DFT results

When ordered Ga₀.₆₂₅Al₀.₃₇₅Sb₀.₅As₀.₅ (No. 38) (+3% strain along [100], no Poisson relaxation) is calculated with HSE06 hybrid DFT, the computed electronic band gap is 0.7 eV. When Sc₂N (No. 186) (biaxially strained by +3.6% in the (11-20) plane, cell otherwise fixed) is calculated with HSE06 hybrid DFT, the computed electronic band gap is 0.0 eV. We ran HSEsol on ordered VW₀.₅Mo₀.₅ (No. 225) (external pressure of 1.5 GPa) and found that its computed electronic band gap is 0.0 eV. When Sr₃Bi₂Se₆ (No. 166) is calculated with HSE06+D3(BJ), the computed electronic band gap is 1.3 eV. We ran evGW@r2SCAN on LiZrRhSn (No. 216) and found that its computed electronic band gap is 1.7 eV. When MgAlGaSnAs4 (I-4) is calculated with r2SCAN meta-GGA, the computed electronic band gap is 1.2 eV. When HfNiSi₂ (No. 31) is calculated with HSE06 hybrid DFT, the computed electronic band gap is 0.0 eV. We ran HSE06 hybrid DFT on zircon-type titanium orthosilicate and found that its computed electronic band gap is 4.4 eV.